r2SCAN-D4/SMD//B3LYP-D4 gives the aqueous cleavage of the Hf-O bond of Hf(OH)3-OHf(OH)3 (a cluster model of HfO2) by water (4 further explicit waters, in pure water, hydrolysis) (remark: this method missed its lab check; the metal has fewer neighbors than in many solids, so may react far more easily than its film; the metal may hold too few waters; ωB97M-V's barriers on metals are below measured ones; forms with a further bridge, which can be much lower, were left out) an effective activation Gibbs energy at 25 °C (maximum rise above the lowest preceding minimum, reactants included) of 54.1 kJ/mol and a log10 of the pseudo-first-order Eyring rate constant per bond in s⁻¹ at 25 °C in pure water of 3.3.
r2SCAN+rVV10//rev-vdW-DF2 gives the reaction Al(CH3CH(CH2)CH3)2(dmap)* → Al(CH3CH(CH2)CH3)2* + dmap* on Al-terminated NiAl(100) (dmap: 1-dimethylamino-2-propoxide) (remark: the same calculation in rev-vdW-DF2 missed its lab check) a forward activation barrier from the adsorbed reactant of 0.83 eV and an apparent activation barrier, referenced to the gas-phase reactant of -1.94 eV.
DFT-PBEsol gives the band of the Si-O stretch of OH bonded to Si (mixed with the bend of OH bonded to Si; motion of the slab's own bonds; 5 modes per cell) at the reacting site before the step O-SiMe3* + SiCl4 → O-SiCl3* + SiMe3Cl (earlier: SiMe3(NMe2) binds at O-H and loses NMe2 as HNMe2) on (101) surface of α-cristobalite SiO₂ with 4.9 Q³ silanols/nm² (A_cell = 1.6 nm²) (remark: not checked against measurements) a surface-normal component of the infrared intensity per cell of 340 km/mol.
HSE06 on r2SCAN geometries predicts that a Zn atom (bonded to 4 O at 1.88 to 2.03 Å) in non-crystalline In–Ga–Zn oxide with [In]:[Ga]:[Zn] = 5:1:6 (pristine, quenched model 7) (remark: such values missed their lab check; a learned potential made the glass; the sign means little, as η is near 1) has a nuclear quadrupole coupling constant C_Q of ⁶⁷Zn of 14.3 MHz.
DFT-r2SCAN predicts that an O atom (of a hydroxyl; neighbours Zn at 2.08 Å (which has 5 O), In at 2.23 Å (6 O), In at 2.28 Å (7 O); H at 0.973 Å; 0.97 Å from the defect) at interstitial H (charge +1; as a hydroxyl; nearest metals Zn at 2.5 Å, In at 2.7 Å, Zn at 2.7 Å, In at 2.8 Å and Ga at 3.1 Å) in non-crystalline In–Ga–Zn oxide with [In]:[Ga]:[Zn] = 2:3:1 (remark: not checked against measurements; a learned potential made the glass; includes a lasting rearrangement of the glass; without the cell's charged background, about 0.2 eV higher per unit of positive charge; with the core hole its sign may differ) has an O 1s XPS binding energy shift (initial-state approximation) referenced to the mean of all O sites in the defect-free film of 0.54 eV and an initial-state O 1s core-level shift (CLS) from the same atom's binding energy in the pristine structure of 0.95 eV.
r2SCAN+rVV10 predicts that a freestanding (010)-oriented ZrO₂ thin film 6 cation layers thick, cut from the ferroelectric orthorhombic Pca2_1 phase (polar axis c, 2×1 cell, bare, doped with 2 N for O and 1 O vacancy per 54 Å² cell, dopants in the middle layers) (remark: not checked against measurements) has a mean cation CN of N of 4, an average bond length d_avg at the N site of 2.145 angstrom, a ⟨q_Bader⟩ of N of -1.65 e, a d_min(N–N) of 3.56 angstrom, a d_min(N–V_O) of 3.94 angstrom and a mean bond-vector change far from the dopant atoms of 0.10 angstrom.
RPBE ΔSCF on r2SCAN+rVV10 geometries predicts that a C atom (in C12H31MoN4, which has no bond to the surface; bonded to 3 H and C; one of 6 alike) of reacted Mo(NtBu)2(NMe2)2 (turned into C12H31MoN4 (with H from the slab, with no bond to the surface)) on H-covered Ru(0001) (θ = 1 ML, fcc sites) (0.63 nm⁻² coverage) (remark: its lab check passed, but had no case like this; other products may be lower; the hole is probably overscreened in this small cell; a charge-transfer final state, so the main line may lie higher) has an EB(C 1s) (EF = 0, calibrated to one experimental line) of 285.88 eV.
DFT-HSE06 predicts that F on S's site in Ge4SeS3 [P-1] (an ordered alloy, on the 2i site with 3 Ge neighbours at a mean 2.44 Å) (remark: this method missed its lab check) has a (+/-) transition level above the valence band of 1.02 eV and a (+/-) transition level below the conduction band of 0.62 eV.
DFT-r2SCAN predicts that F on N's site next to Ge on Ga's site in wurtzite GaN [P63mc] (net spin 0 μB at charge +3 and 1 μB at charge +2) (remark: one charge is never the lowest (negative U); the pair isn't bound at some charges; one vibration describes it poorly; such values missed their lab check) has a Huang–Rhys factor S for relaxation in charge state +3 from the geometry of charge state +2 of 36, a ħω_eff, charge state q = +3, along the +3/+2 configuration coordinate of 33 meV and a ħω_eff, charge state q = +2, along the +3/+2 configuration coordinate of 32 meV.
RPBE on r2SCAN geometries gives Na on Ru's site in RuSi [Pm-3m] (rich limits set by the pure elements or spontaneous vacancies, ignoring other compounds) (remark: not checked against measurements) a solution energy of Na under Ru-rich conditions, relative to bulk Na of 3.34 eV and a solution energy of Na under Si-rich conditions, relative to bulk Na of 2.87 eV.
a mean-field microkinetic model on rev-vdW-DF2 (worse than guessing on published processes) gives thermal ALD of Rh on Rh(111) from Rh(hfac)(CO)2, then CH3OH (doses: 10 Pa for 2 s then 100 Pa for 10 s, with 5 s purges, hfac: hexafluoroacetylacetonate) (remark: this model missed its lab check; the model has no sink for the precursor's carbon, so any that stays limits growth; no growth of Rh; that may be false, as this functional puts deposition too far uphill) a net Rh GPC at 300 °C of 0.011 atoms/nm².
HSE06-D3(BJ)//r2SCAN+rVV10 gives the ligand transfer F* + Al(C2H5)3 → C2H5* + AlF(C2H5)2, which hands C2H5 to a top Hf atom (originally bonded to 5 F and 3 O) on F-terminated m-HfO₂(-111) (18.3 F nm⁻²) (A = 1.31 nm² per surface cell) (remark: not checked against measurements; the starting site has a lower form; the surface is metastable, as it has a lower form) a lowest bound-state energy found, referenced to the separated reactants of -2.17 eV and a ΔE_rxn from the most strongly bound state found to the separated products of 2.23 eV.
ωB97M-V//ωB97X-D3(BJ) predicts that the gas-phase ligand exchange Ta(CH3)3Cl2 + SiH3N(CH3)2 → Ta(N(CH3)2)(CH3)3Cl + SiH3Cl (remark: not checked against measurements) has a 298 K reaction enthalpy of 21.3 kJ/mol, a ΔGr at 1 bar and 100 °C of 24.9 kJ/mol, a ΔGr at 1 bar and 200 °C of 25.7 kJ/mol, a ΔGr at 1 bar and 300 °C of 26.5 kJ/mol and a ΔGr at 1 bar and 400 °C of 27.2 kJ/mol.
r2SCAN+rVV10 predicts that the reaction AlHMe2 → AlMe2* + H* (dissociative adsorption) on pristine Cu(111) surface (lateral cell area of 0.88 nm²) (remark: this method missed its lab check on barriers; no saddle was found; the barrier from the intact adsorbed state is unknown) has an energy barrier measured from the start of the path of 0.00 eV.
ωB97X-D3(BJ) predicts that the gas-phase reaction Mo(N(CH3)2)4 + Si(NH2)4 → Mo(N(CH3)2)3(NH2) + Si(NH2)3(N(CH3)2) (second reactant: a molecular model of an amino group; surface modeled: silicon nitride) has a reacting Mo-N bond length in reactant 1 of 1.93 angstrom, a Mayer bond order (MBO) of the reactive Mo–N bond in the first reactant of 0.96, a Hirshfeld atomic charge on molybdenum in reactant 1 of 0.64 e, a r(Si-N) for the reacting bond of reactant 2 of 1.72 angstrom, a MBO(Si–N) for the reacting bond in the second reactant of 1.18 and a Hirshfeld charge on Si in the second reactant of 0.46 e.
DFT-r2SCAN gives an O atom (bonded to 4 In; to 3 In without the defect; 3.90 Å from the defect) at an O vacancy with one H 2.2 Å away (charge -1; as H on metal; the missing O was bonded to 2 In and 2 Ga; the metals nearest to the vacant site are In at 1.5 Å, Zn at 1.7 Å, In at 2.3 Å, Ga at 2.8 Å and Ga at 3.7 Å) in non-crystalline In–Ga–Zn oxide with [In]:[Ga]:[Zn] = 4:2:3 (remark: not checked against measurements; a learned potential made the glass; metals trap two of the electrons, and in HSE06 such forms are almost never as stable as charge +1; without the cell's charged background, about 0.2 eV higher per unit of positive charge; with the core hole its sign may differ) an O 1s XPS binding energy shift (initial-state approximation) referenced to the mean of all O sites in the defect-free film of 0.00 eV and an initial-state O 1s core-level shift (CLS) from the same atom's binding energy in the pristine structure of 0.08 eV.
DFT-r2SCAN gives an added Y atom in a-Si₂N₂O (charge state q = +3, lowest-energy site per supercell, averaged over supercells) (remark: a learned potential made the glass; the guest binds to a flaw of the glass in some cells) an electrons lost by Y according to Bader charge analysis of 2.26 e and a total magnetization of 0.0 μB.
r2SCAN with HSE06 band edges gives Ru incorporated on the Zr sublattice in tetragonal zirconium silicate (ZrSiO₄) [I4₁/amd] a zero-phonon line energy E_ZPL for capture of an electron by the defect with charge 0 of 3.52 eV, a Franck–Condon relaxation energy on electron trapping by the 0 charge state of 1.18 eV, a mean phonon energy Eph for capture of an electron by the 0 charge state of 86 meV, a Huang–Rhys factor (lower bound) for electron capture in the 0 charge state of 13.7, a classical energy barrier to non-radiative electron capture by the defect in charge state 0 of 1.17 eV and an emission bandwidth at room temperature for electron capture by a center of charge 0 of 0.78 eV.
rev-vdW-DF2 predicts that the SiH₂Cl₂* → SiH₂Cl* + Cl* step on CoSi₂(111) with Si termination and 9.0 Cl per nm² preadsorbed (lateral cell area: 1.12 nm²) (remark: not checked against measurements; the surface itself rearranges; the layer rearranges into a higher form than its reference, and a lower one may exist; may include a further rebuilding of the surface) has a ΔE of reaction with adsorbates at infinite separation of 1.45 eV.
ωB97M-V//r2SCAN+rVV10 predicts that the ligand transfer F* + SiCl(CH3)3 → Cl* + SiF(CH3)3, which hands Cl to a top Hf atom (originally bonded to 6 F) on amorphous HfF4 (1.39 nm² cell) (remark: r2SCAN+rVV10 missed its lab check on barriers; one site of one small amorphous model) has an activation barrier relative to the adsorbed state of 0.59 eV, a TS energy relative to separated reactants of -0.23 eV, a backward barrier from the adsorbed product state of 1.00 eV and an overall barrier including desorption (largest rise from any state to a later one) of 1.02 eV.
PBE0-D3(BJ)//ωB97X-D3(BJ) predicts that the product complex of the gas-phase protolysis Nb((CH3)3CN)(N(CH3)2)3 + HI → Nb((CH3)3CN)(N(CH3)2)2I + HN(CH3)2 (singlet) (remark: not checked against measurements) has a relative enthalpy at 298 K (vs. separated reactants) of -160.7 kJ/mol.
harmonic transition-state theory on RPBE//rev-vdW-DF2 gives the reaction Cu(cyclo[CH2CH2CHCHCH2CHCHCH])(hfac)* → Cu(hfac)* + cyclo[CH2CH2CHCHCH2CHCHCH]* on Al/Cu-terminated θ-CuAl2(101) (hfac: hexafluoroacetylacetonate) (remark: a bond is so stretched that an adsorbate may be little more than its pieces) a 200 °C forward rate constant, log10(k/s⁻¹) of 11.5, a 300 °C forward rate constant, log10(k/s⁻¹) of 11.7 and a 400 °C forward rate constant, log10(k/s⁻¹) of 11.8.
r2SCAN molecular dynamics predicts that one impact of a neutral 25 eV Ar atom on bare amorphous Al2O3 (incident along the normal, aimed at a point 0.1 Å from the middle of the widest gap between the top atoms, on a line that passes 0.60 Å from O 1.6 Å below the top and 1.78 Å from Al 1.7 Å below the top, slab at 0 K, at the moment of the greatest force on the projectile) (remark: the total energy wasn't well conserved; one trajectory, not a mean; a learned potential made the glass) has an instantaneous projectile kinetic energy of 12.46 eV.
r2SCAN+rVV10//rev-vdW-DF2 gives the surface reaction SiH₂Cl₂* → SiHCl₂* + H* on the (100) face of δ-Ni₂Si (lattice axes ordered b < a < c) with Ni termination and 22.9 preadsorbed Ni per nm² (lateral cell area: 1.05 nm²) (remark: not checked against measurements; may include the slab's own magnetism; an adsorbed state may be short-lived; it may split as it lands) a ΔE of reaction with adsorbates at infinite separation of -2.17 eV.